Computed values

| Formula | System | Theory | Remark | Result |
|---|---|---|---|---|
| H2(ad) → 2 H(ad) on the Me-amd-precovered Rh(111) surface, 2.5 Me-amd per nm² | 1.57 nm² cell, Me-amd: N,N'-dimethylacetamidinate | harmonic transition-state theory on RPBE//rev-vdW-DF2 | - | log10 of the reverse rate coefficient in s⁻¹ per surface site at 300 °C, for unit coverages of the reacting species 7.7; base-10 logarithm of the reaction probability per incident gas molecule at 300 °C, if not blocked by the layer -1.3 |
| the reaction Ru(tmm)(CO)3* → Ru(CO)3* + tmm* on Ru(0001) | tmm: trimethylenemethane | harmonic transition-state theory on optB88-vdW//rev-vdW-DF2 | the same calculation in rev-vdW-DF2 missed its lab check on barriers; a ligand is bound by another atom than usual; DFT didn't follow the whole path | log10 of the reverse rate coefficient in s⁻¹ per surface site at 300 °C, for unit coverages of the reacting species -1.2 |